First-principles data

formula	method	remark	segregation energy from its most stable site in bulk Rh (negative if bound) [eV]
Cu migration along the Σ5 (310)[001] symmetric tilt grain boundary in fcc Rh	GGA-PBEsol	the same calculation in r2SCAN missed its lab check	-0.21